Calculated properties

amorphous SiO2 surface with 1.4 free OH/nm², etch step (*O)Si(OH)3 + H2O(g) + H2O(g) → *OH + H2O(g) + Si(OH)4(g) (H2O breaking the last Si-O back bond, with a second H2O as the proton's relay; once the site has reacted with 2 H2O), at the Si that starts bonded to O at 1.62, O at 1.63, O at 1.63 and O at 1.64 Å, whose 1.64 Å bond breaks, 1.45 nm² cell; HSE06-D3(BJ)//r2SCAN+rVV10 (remark: r2SCAN+rVV10 missed its lab check on barriers; a higher saddle may lie on the way; one patch of a glass that a learned potential made; one site of one small amorphous model; the barrier may be largely the molecule's release from another site; the surface is metastable, as it has a lower form); intrinsic activation barrier (referenced to the adsorbed reactants): 2.32 eV; energy of the transition state with respect to the infinitely separated reactants: 0.08 eV; reverse barrier from the adsorbed products: 0.81 eV; largest forward energy span between any two states of the reaction profile, including desorption: 3.18 eV
RuAl(110) (clean surface), C atom (bonded to 3 C and Ru; C-C 1.41 to 1.49 Å, C-Ru 2.28 Å) of intact adsorbed (2,4-dimethylpentadienyl)(ethylcyclopentadienyl)ruthenium, coverage 1.00 per nm²; r2SCAN+rVV10 (remark: partly dissociated, with a bond stretched by over 18%); height h above the top non-H atom of the adsorbate-free slab: 3.1 Å
gas-phase CH3OH activation by Mo(C6H6)(CO)2 through oxidative addition to yield MoH(C6H6)(CH3O)(CO)2; ωB97M-V//ωB97X-D3(BJ) (remark: this method missed its lab check on transition metals' reaction enthalpies; the path may end in a higher isomer of the product); enthalpy of reaction at 298 K: -68.1 kJ mol⁻¹; ΔG of reaction at 100 °C and 1 bar: -5.1 kJ mol⁻¹; ΔG of reaction at 200 °C and 1 bar: 12.1 kJ mol⁻¹; ΔG of reaction at 300 °C and 1 bar: 29.0 kJ mol⁻¹; ΔG of reaction at 400 °C and 1 bar: 45.8 kJ mol⁻¹
initially bare monoclinic HfO2(-111), after adding 10.7 HF per nm², one impact of a neutral 50 eV Ar atom, incident along the normal, on a line that passes 1.26 Å from H 0.3 Å below the top and 1.79 Å from F 0.2 Å below the top, slab at 0 K; r2SCAN+rVV10 on r2SCAN geometries (remark: not checked against measurements; a longer run might end differently; one trajectory, not a mean); permanent energy change of the relaxed substrate and any sputtered or scattered species at rest, referenced to the unbombarded substrate and free projectile: 1.45 eV
cubic diamond (C), substitutional nitrogen adjacent to substitutional silicon, charge 0, spin 1/2, about Cs symmetry, nucleus: C with 4 C at 1.48 to 1.55 Å, 1.48 Å from the atom with the most spin, mean of 2 alike; PBEsol on HSE06 geometries; isotropic ¹³C hyperfine coupling constant: -17.9 MHz; anisotropic ¹³C HFC A_aniso (A∥ = A_iso + 2A_aniso): 1.14 MHz; spin-up minus spin-down electron count in the atom's Voronoi cell: 0.005 electrons
α-Al2O3 in R-3c, aluminum self-interstitial, net spin 0 μB at charge +3 and 1 μB at charge +2; r2SCAN (remark: one charge is never the lowest (negative U); such values missed their lab check); E(q = +3, R_eq of q = +2) − E(q = +3, R_eq of q = +3): 3.06 eV; mean number of phonons emitted (Huang–Rhys factor) on relaxing in charge state +3 from the charge +2 geometry: 48; effective vibrational quantum ħΩ at charge +3 along the generalized coordinate Q between charge states +3 and +2: 61 meV; effective vibrational quantum ħΩ at charge +2 along the generalized coordinate Q between charge states +3 and +2: 56 meV; emission bandwidth at 0 K for hole capture by a center of charge +2: 0.94 eV
vacancy-compensated Ca-doped Pca2₁ ZrO2, Ca on 6.25% of cation sites and vacancies on 3.12% of O sites, (111) film at 0% biaxial strain, one quasi-random Zr30Ca2O62 cell, uniform polarization reversal with oxygen crossing the cation planes, through Pbcm; r2SCAN+rVV10 (remark: the polar phase is strongly distorted); average displacement of the anions with respect to the cations: 0.861 Å; effective charge of an anion over its travel: -1.97 e
trisilylamine adsorbed on bare AlN(10-10), coverage 1.08 per nm², intact; r2SCAN+rVV10 (remark: not checked against measurements; at best metastable, as a reacted form is lower in r2SCAN+rVV10); adsorption energy E_ads (negative = exothermic): -1.28 eV
V_O near the SiO2/Si(001) interface, 5.9 Å into the amorphous SiO2 from interface 1, total charge +1, reaction: Si-H-Si → Si-Si + H on a nearby anion; HISS + transition-state theory with a kT/h prefactor (remark: one path at one site in one model; not checked against measurements); log10 of the zero-point-energy-corrected forward reaction frequency in Hz (s⁻¹) at 125 °C: -16.4; log10 of the zero-point-energy-corrected forward reaction frequency in Hz (s⁻¹) at 400 °C: -4.2; log10 k_−1 (k_−1 in s⁻¹, reverse step, ZPE-corrected) at 125 °C: -9.7; log10 k_−1 (k_−1 in s⁻¹, reverse step, ZPE-corrected) at 400 °C: -0.2
non-crystalline Sc2O3, one N2 molecule, at one cell's bottleneck, in a ring of 5 Sc and 5 O atoms, centred 1.62 Å from the nearest atom of the undisturbed glass, closest contact N to O 2.15 Å; transition-state theory on r2SCAN+rVV10 (remark: not checked against measurements; a learned potential made the glass; bonds of the glass change; for the intact gas, which may also react with the glass; the gas is partly an ion, which semilocal DFT favours; a lower path may be missing; uncertain by an order of magnitude or more; a real film may be far more permeable); log₁₀[P/(mol m⁻¹ s⁻¹ Pa⁻¹)] (that cell, dilute gas, 25 °C): -86.5; log₁₀[P/(mol m⁻¹ s⁻¹ Pa⁻¹)] (that cell, dilute gas, 200 °C): -60.4; log₁₀[P/(mol m⁻¹ s⁻¹ Pa⁻¹)] (that cell, dilute gas, 400 °C): -47.1
cubic ZnS, zinc-site silver adjacent to an interstitial hydrogen atom, in its lowest form at each charge; HSE06 (remark: not checked against measurements); (+1/0) charge transition level above the VBM at -1.5% hydrostatic volume change: 0.060 eV; (+1/0) charge transition level above the VBM at +1.5% hydrostatic volume change: 0.085 eV; ε(+1/0) − E_VBM at -2% (001) biaxial strain, lowest-energy orientation: 0.045 eV; ε(+1/0) − E_VBM at +2% (001) biaxial strain, lowest-energy orientation: 0.047 eV; ε(+1/0) − E_VBM for the lowest-energy orientation under [110] uniaxial stress at -1% strain: 0.054 eV; ε(+1/0) − E_VBM for the lowest-energy orientation under [110] uniaxial stress at +1% strain: 0.077 eV
bare Ru(0001), band of the up-and-down vibration of H bonded to three Ru (one mode per cell) at the reacting site after the step Me* → CH2* + H* (earlier: Me is adsorbed alone), 1.0 nm² cell; r2SCAN+rVV10 (remark: such values missed their lab check in r2SCAN+rVV10; the product may have lower forms); harmonic vibrational frequency: 1199 cm-1; harmonic frequency with H replaced by D: 850 cm-1
titanium nitride (TiN) in Fm-3m, cleavage along a (100) plane doped with Cr at Ti sites, 2.79 Cr per nm² or 1 per 4 primitive cells of the plane, neutral cell, cut between atomic planes 2.12 Å apart, with Ti and N outermost on both sides; r2SCAN+rVV10 on r2SCAN geometries (remark: not checked against measurements); change in work of separation per Cr solute atom vs. the undoped crystal, without surface relaxation: -0.38 eV; σ_max of the rigid traction–separation curve (estimated at the r²SCAN peak position): 33.7 GPa; peak traction change Δσ_max/σ_max,0 relative to the pure crystal (estimated at the r²SCAN peak opening): -0.9 %
4-atom In cluster on bare β-Si3N4(0001), lowest form found, unreacted with the surface; r2SCAN+rVV10 (remark: this method missed its lab check; the surface is metastable, as it has a lower form); energy per atom to break the cluster up completely into isolated adatoms on the surface: 0.20 eV; energy to remove one atom from the cluster as an isolated adatom: 0.59 eV; cohesive energy per atom of the adsorbed cluster, including its bonding to the surface, vs. free atoms (positive = bound): 3.30 eV; energy to split into supported clusters of 2 and 2 atoms: -0.51 eV
an isolated pair of neutral Lu and Hg atoms, lowest electronic state found, relative to the separate atoms; scalar-relativistic Hartree-Fock (remark: not checked against measurements); interaction energy at a separation of 0.45 Å: 7533.6 eV; interaction energy at a separation of 0.5 Å: 5303.9 eV; interaction energy at a separation of 0.6 Å: 2685.4 eV; interaction energy at a separation of 0.7 Å: 1473.2 eV; interaction energy at a separation of 0.8 Å: 846.2 eV; interaction energy at a separation of 0.9 Å: 503.0 eV
gallium nitride (GaN), gallium-site boron adjacent to nitrogen-site phosphorus, charge +1, spin 1/2, about Cs symmetry, nucleus: Ga with 3 N at 1.92 to 1.93 Å and 1 P at 2.26 Å, 2.26 Å from the atom with the most spin; PBEsol on HSE06 geometries (remark: this charge is never the stable one); C_Q(⁶⁹Ga): 9.77 MHz; spin-up minus spin-down electron count in the atom's Voronoi cell: 0.008 electrons